Simulation summary

When rutile VO2 [P42/mnm, tetragonal] (+1.5% biaxial strain in the (110) plane, other dimensions held) is calculated with r2SCAN meta-GGA, the net magnetic moment μ is 0.33 μB per atom. We ran PET-MAD-S 1.6+D3(BJ) (machine-learned potential) on Po3Se4S2 [P1, triclinic] and found that its average volume per atom is 28.6 Å^3/atom. When Cd2HgSSe2 [P3m1, trigonal] is calculated with HSE06 hybrid DFT, the conduction-band effective mass is 0.08 mₑ. When Cu3LaSi [P4mm, tetragonal] is calculated with DFT (PBEsol) (remark: without LO-TO splitting), the highest optical phonon frequency at Γ is 328 cm⁻¹. We ran EAM (force field) on Co4NiTi [F-43m, cubic] and found that its lowest optical phonon frequency at Γ (imaginary shown as negative) is -43.92 cm⁻¹. We ran DFT (PBEsol) on ZnAgAsO4 [I-4, tetragonal] and found that its elastic stiffness c33 is 40.19 GPa, its elastic stiffness c44 is 20.93 GPa, its ν (Hill average) is 0.348, its vL (polycrystal) is 3.643 km s⁻¹, its vt (polycrystal) is 1.757 km s⁻¹ and its ΘD (elastic) is 240.6 K. We ran HSE06+D3(BJ) on AgBrCl [P21/m, monoclinic] (-1% uniaxial strain along [010]) (remark: without LO-TO splitting) and found that its highest optical phonon frequency at Γ is 248 cm⁻¹. We ran DFT (PBEsol) on thortveitite (Sc2Si2O7) [C2/m] (+2.4% biaxial strain in the (001) plane) and found that its theoretical direct gap Eg,dir is 4.539 eV. We ran DFT-LDA on PtRh2Co [I-4m2, tetragonal] (on the lattice of RuRh2Pt) and found that its net magnetic moment μ is 0.52 μB per atom. When YScN2 [C2/m] is calculated with DFT (PBEsol) (remark: without LO-TO splitting), the highest optical phonon frequency at Γ is 641 cm⁻¹. We ran r2SCAN meta-GGA on Pd3NbMg2 [P4/mmm, tetragonal] (+2% biaxial strain in the (100) plane, other dimensions held) (remark: without LO-TO splitting) and found that its highest optical phonon frequency at Γ is 265 cm⁻¹. We ran HSE06 hybrid DFT on antiperovskite ZnNi3C and found that its lowest optical phonon frequency at Γ (imaginary shown as negative) is 150.0 cm⁻¹. When HfZrSe3Te [P3m1] (-0.75% uniaxial strain along [1-100]) is calculated with SCAN, the theoretical VBM–CBM gap is 0.00 eV. We ran vdW-DF-cx on RhKS2 [P-3m1, trigonal] and found that its average volume per atom is 20.0 Å^3/atom. We ran HSE03+SOC on HfGe2 [Cmcm, orthorhombic] (+1% uniaxial strain along [001]) and found that its electronic DOS in a window of about ±0.2 eV centered on the Fermi energy is 0.270 states/eV per atom. When Bi6Cd4O13 [Amm2, orthorhombic] (on the lattice of Ca4Bi6O13) is calculated with HSE06 hybrid DFT, the theoretical direct gap Eg,dir is 3.008 eV. We ran MS-B86bl on Zn2HgSSe2 [P3m1, trigonal] (remark: doubtful: the gap is so narrow that the bands may be inverted) and found that its conduction-band effective mass is 0.05 mₑ. When In2SrI4 [C2/m, monoclinic] (-1.6% biaxial strain in the (010) plane) is calculated with rVV10, the lowest optical phonon frequency at Γ (imaginary shown as negative) is 26.23 cm⁻¹. We ran r2SCAN meta-GGA on NbVCo2Sb2 [P-4m2] and found that its average volume per atom is 17.1 Å^3/atom. When AuKSe [Cmcm, orthorhombic] is calculated with HSE12s (remark: without LO-TO splitting), the highest optical phonon frequency at Γ is 232 cm⁻¹. We ran r2SCAN meta-GGA on Cu2TeF6 [P-31m, trigonal] (remark: without LO-TO splitting) and found that its highest optical phonon frequency at Γ is 362 cm⁻¹. We ran r2SCAN meta-GGA on Al3Nb2Hf2 [P6/mmm, hexagonal] and found that its enthalpy of formation is -0.28 eV atom⁻¹. We ran rev-vdW-DF2 on GaSb (+3.6% shear strain between [001] and [110]) and found that its lowest optical phonon frequency at Γ (imaginary shown as negative) is 209.3 cm⁻¹. When Ni5Ir [Cmmm, orthorhombic] (-2.25% biaxial strain in the (010) plane) is calculated with SevenNet-l3i5 (machine-learned potential), the strain energy is 9.162 meV per atom and the average in-plane normal stress (+ tensile, − compressive) is -6.011 GPa.